First-principles data

| Compound | Symmetry | Theory | Remark | Result |
|---|---|---|---|---|
| LuFe4Ga8 | I4/mmm | DFT-r2SCAN | the magnetic order is undecided | largest local moment 2.32 Bohr magnetons; μ_0M_s 0.53 T; magnitude of the spin polarisation P at the Fermi energy 38 %; energy gain of the FM state over the most stable alternative spin configuration 1.9 meV per magnetic atom |
| SrIrPt | Imma | DFT-r2SCAN | - | largest local moment 0.14 Bohr magnetons; μ_0M_s 0.03 T; magnitude of the spin polarisation P at the Fermi energy 1 %; energy gain of the FM state over the most stable alternative spin configuration 2 meV per magnetic atom |
| Sc6FeSb2 | P-62m | DFT-r2SCAN | - | largest local moment 2.38 Bohr magnetons; magnitude of the spin polarisation P at the Fermi energy 56 % |
| AlCr3O6 | R3 | r²SCAN+U | - | largest local moment 2.45 Bohr magnetons; μ_0M_s 0.37 T; energy gain of the FM state over the most stable alternative spin configuration -45 meV per magnetic atom |